francium lithium bismuth bromide Fr2LiBiBr6 (Fm-3m) / DFT-HSE06 / calculated band gap: 3.7 eV
Co4(SeO3)3Cl2 (Pnma) / r²SCAN+U / calculated band gap: 3.2 eV
silver copper chloride Ag6CuCl12 (P-1) / r²SCAN+U+rVV10 / calculated band gap: 0.1 eV
Sc4Zn3Ga intermetallic (R-3m) / DFT-r2SCAN / calculated band gap: 0.0 eV
scandium zirconium selenide ScZrSe (Cmcm) / DFT-r2SCAN / calculated band gap: 0.0 eV
MgSe (Pm-3n) / r²SCAN+rVV10 / calculated band gap: 2.9 eV; vs experiment: MgSe (zinc blende, F-43m): band gap 4.05 eV (300 K)
K2BaCd2Te4 (C2/m) / r²SCAN+rVV10 / calculated band gap: 1.6 eV
C11H14N2OS (P-1) / r²SCAN+rVV10 / calculated band gap: 3.4 eV
lead titanium oxide Pb3TiO5 (P21) / GW (G₀W₀@r²SCAN) / calculated band gap: 4.1 eV
Mn2TeO6 (P42/mnm) / DFT-HSE06 / calculated band gap: 2.5 eV
LiSrBO3 (P21/c) / DFT-HSE06 / calculated band gap: 6.2 eV; vs experiment: LiSrBO3 (P21/c): optical gap 5.81 eV (powder, sol-gel phosphor host, Gd-doped samples studied, diffuse reflectance)
ordered Hf0.75Zr0.25O2 (I-42m) / DFT-HSE06 / calculated band gap: 6.2 eV
europium gadolinium nitride EuGd4N5 (I4/mmm) / DFT-HSE06 / calculated band gap: 0.0 eV
NpPu3S4 (Pm-3m) / DFT-r2SCAN / calculated band gap: 0.0 eV
Mn3O2F4 (C2/m) / r²SCAN+U / calculated band gap: 1.0 eV
barium zirconium titanium oxide Ba4ZrTi3O12 (I4mm) / DFT-HSE06 / calculated band gap: 3.5 eV